First-principles data

[r²SCANh] In4Se3S in P-6m2 (remark: doubtful: it includes the strain energy of another functional's geometry): total energy with respect to the P3m1 configuration with 17% unlike-atom pairs = 0.380 meV atom⁻¹
[PET-MAD-S 1.6 (machine-learned potential)] Sc2GaN3 in P63/mmc: total energy with respect to the P3m1 configuration with 17% unlike-atom pairs = -22.08 meV atom⁻¹
[PBE0] GaAlAs2 in P3m1, P3m1 order with 33% unlike pairs (remark: doubtful: it includes the strain energy of another functional's geometry): total energy with respect to the P3m1 configuration with 17% unlike-atom pairs = 0.785 meV atom⁻¹
[PET-OMat-S (machine-learned potential)] GaAl2N3 in P3m1, P3m1 order with 33% unlike pairs: total energy with respect to the P3m1 configuration with 17% unlike-atom pairs = 0.481 meV atom⁻¹
[PW91] Ga2AlSb3 in P63mc (remark: doubtful: it includes the strain energy of another functional's geometry): total energy with respect to the P3m1 configuration with 17% unlike-atom pairs = 0.684 meV atom⁻¹
[PET-OMat-S (machine-learned potential)] Ga2PAs in P3m1, P3m1 order with 33% unlike pairs: total energy with respect to the P3m1 configuration with 17% unlike-atom pairs = 0.169 meV atom⁻¹
[PBE] Ga3PAs2 in P3m1, P3m1 order with 33% unlike pairs: total energy with respect to the P3m1 configuration with 17% unlike-atom pairs = 0.086 meV atom⁻¹
[revTPSS] YSc3Al2N6 in P3m1, P3m1 order with 8% unlike pairs (remark: doubtful: it includes the strain energy of another functional's geometry): total energy with respect to the P3m1 configuration with 17% unlike-atom pairs = 2.296 meV atom⁻¹
[PW91] Ga2AlAs3 in P3m1, P3m1 order with 33% unlike pairs (remark: doubtful: it includes the strain energy of another functional's geometry): total energy with respect to the P3m1 configuration with 17% unlike-atom pairs = 0.735 meV atom⁻¹
[HSE06] CuPt-ordered In2PAs in R3m (remark: doubtful: it includes the strain energy of another functional's geometry): total energy with respect to the P3m1 configuration with 17% unlike-atom pairs = 0.345 meV atom⁻¹
[PBE] MgZn2O3 in P63mc: total energy with respect to the P3m1 configuration with 17% unlike-atom pairs = -2.176 meV atom⁻¹
[HSE06] Ga2AlN3 in P3m1, P3m1 order with 33% unlike pairs (remark: doubtful: it includes the strain energy of another functional's geometry): total energy with respect to the P3m1 configuration with 17% unlike-atom pairs = 0.671 meV atom⁻¹
[PBEsol] CuPt-ordered InAlP2 in R3m: total energy with respect to the P3m1 configuration with 17% unlike-atom pairs = -3.772 meV atom⁻¹
[LAK] Mg2ZnO3 in P3m1, P3m1 order with 33% unlike pairs (remark: doubtful: it includes the strain energy of another functional's geometry): total energy with respect to the P3m1 configuration with 17% unlike-atom pairs = -1.421 meV atom⁻¹
[PET-OMat-S (machine-learned potential)] Al2AsP in P3m1, P3m1 order with 33% unlike pairs: total energy with respect to the P3m1 configuration with 17% unlike-atom pairs = -0.034 meV atom⁻¹
[PBE+D3] MgZnO2 in P3m1, P3m1 order with 33% unlike pairs (remark: doubtful: it includes the strain energy of another functional's geometry): total energy with respect to the P3m1 configuration with 17% unlike-atom pairs = -5.885 meV atom⁻¹